Simulation summary

- WC contact to AlGaN2(0001): r²SCAN with HSE06 band edges (remark: this method failed its lab check) Φ_Bn 1.97 eV, Φ_Bp 2.21 eV
- TiNi on AlGaN2(0001): r²SCAN with HSE06 band edges (remark: this method failed its lab check) Φ_Bn 1.04 eV, Φ_Bp 3.15 eV
- OsO2 contact to Si(111): r²SCAN with HSE06 band edges (remark: this method failed its lab check) Φ_Bn 0.55 eV, Φ_Bp 0.57 eV
- VIr3 contact to GaAs(110): r²SCAN with HSE06 band edges (remark: this method failed its lab check) Φ_Bn 0.37 eV, Φ_Bp 0.85 eV
- 1L MoSSe (Se side down) supported on Ag(100): r²SCAN+rVV10 with HSE06 band edges (remark: this method failed a lab check: a barrier's change between two contacts, against spectra) Φ_Bn 0.661 eV, Φ_Bp 1.287 eV
- HfSi2 on F-terminated diamond(001): r²SCAN with HSE06 band edges (remark: this method failed its lab check) Φ_Bn 1.12 eV, Φ_Bp 4.18 eV
- film of Pd(001) on baddeleyite-structured HfO2(111): r²SCAN+rVV10 with HSE06 band edges Φ_Bn 2.40 eV
- a-HfSiO4/SiGe heterojunction: r²SCAN with hybrid band edges (remark: a learned potential made the glass; this method failed its lab check) conduction band offset (HfSiO4 relative to SiGe) 2.623 eV, valence band offset (barrier for holes) 4.057 eV
- tetragonal MoO2(001)/tetragonal Zr3GeO8(001) Schottky contact: r²SCAN+rVV10 with HSE06 band edges (remark: this method failed a lab check: a barrier's change between two metals on one substrate) Φ_Bn 2.32 eV, Φ_Bp 3.40 eV
- ZrRu on AlN(10-10): r²SCAN with HSE06 band edges (remark: this method failed its lab check) Φ_Bn 2.16 eV, Φ_Bp 3.44 eV
- Yb contact to AlGaN2(10-10): r²SCAN with HSE06 band edges (remark: this method failed its lab check) Φ_Bn 2.26 eV, Φ_Bp 1.92 eV
- ZrW2 on 6H-SiC(000-1): r²SCAN with HSE06 band edges (remark: this method failed its lab check) Φ_Bn 2.15 eV, Φ_Bp 0.76 eV
- Be4B contact to H-terminated diamond(001): r²SCAN with HSE06 band edges (remark: this method failed its lab check) Φ_Bn 4.90 eV, Φ_Bp 0.40 eV
- Pd3B contact to c-BN(001): r²SCAN with HSE06 band edges (remark: this method failed its lab check) Φ_Bn 3.18 eV, Φ_Bp 2.60 eV
- a-Nb0.8Hf0.2O2.4/GaN heterojunction: r²SCAN with hybrid band edges (remark: a learned potential made the glass; this method failed a lab check: barrier for electrons) conduction band offset (Nb0.8Hf0.2O2.4 relative to GaN) 0.664 eV
- TiCu contact to GaP(001): r²SCAN with HSE06 band edges (remark: this method failed its lab check) Φ_Bn 1.02 eV, Φ_Bp 1.21 eV